First-principles data

Formula	Method	Remark	Activation energy for migration of the In–vacancy pair on Ru sites [eV]
In diffusion in bulk hcp Ru	RPBE	the same calculation in r2SCAN missed its lab check	2.29